Calculated properties

| compound | symmetry | theory | average interlayer spacing [Å] |
|---|---|---|---|
| TiMoTe4 | C2/m | rev-vdW-DF2 | 6.858 |
| S$_{5}$SeSn$_{3}$ | Cm | PBE+D3(BJ) | 5.852 |
| C$_{5}$Si$_{3}$ | Cm | rev-vdW-DF2 | 5.903 |
| Cl$_{2}$N$_{2}$NbW | Cm | PBE+D3(BJ) | 5.511 |